[DFT (r2SCAN)] non-crystalline In2O3, O atom (bonded to 4 In; 3.90 Å from the defect) at an O vacancy holding one H (charge -1; as H on metal; the missing O was bonded to 3 In; nearest metals In at 1.7 Å, In at 1.9 Å, In at 2.2 Å, In at 3.3 Å and In at 3.7 Å) (remark: not checked against measurements; a learned potential made the glass; the structure isn't a minimum in HSE06; it may ionize in a larger cell; metals trap two of the electrons, and in HSE06 such forms are almost never as stable as charge +1; without the cell's charged background, about 0.2 eV higher per unit of positive charge; with the core hole its sign may differ): O 1s XPS binding energy shift (initial-state approximation) referenced to the mean of all O sites in the defect-free film = 0.16 eV, defect-induced initial-state shift in the O 1s binding energy of the same atom = 0.18 eV
[rev-vdW-DF2//r2SCAN+rVV10] hydroxylated monoclinic-phase HfO2 (-111), OH site density 2.3 per nm² terminal plus 2.3 per nm² bridging, reaction O-Zr(C5H5)(NMe2)2* + H2O → O-Zr(C5H5)(NMe2)(OH)* + HNMe2 (co-reactant's ligand exchange; following O-H* + ZrCp(NMe2)3 → O-Zr(C5H5)(NMe2)2* + HNMe2; the grafted Zr is bonded to two O of the surface), slab model with a 1.31 nm² lateral cell (remark: not checked against measurements; includes a rearrangement after desorption): energy needed to release the adsorbed product into the gas phase = -1.05 eV
[LAK on r2SCAN geometries] CdTe (F-43m) with N on 3.12% of the Te sites (4.5×10²⁰ cm⁻³), periodic array of neutral dopants, at the undoped r2SCAN+rVV10 lattice, no spin-orbit coupling (remark: not checked against measurements): Fermi level position below the VBM in a rigid-band model of the undoped host with the same number of holes = 0.126 eV, electronic density of states at EF from the undoped band structure, held rigid with the same number of valence band holes = 5.5e+21 per eV per cm³
[ωB97X-D3(BJ)] gas-phase ligand exchange MoO2(acac)2 + Al(CH3)2Cl → MoO2(acac)Cl + Al(acac)(CH3)2, acac: acetylacetonate: newly formed Mo–Cl bond distance in product 1 = 2.30 angstrom, Mo–Cl Mayer bond order in the first product (new bond) = 0.99, Hirshfeld charge of Mo in the first product = 0.92 e, new Al–O bond length in the second product = 1.85 angstrom, Mayer's bond order for the new aluminum-oxygen bond in the second-listed product = 1.34, Hirshfeld charge on Al in the second product = 0.50 e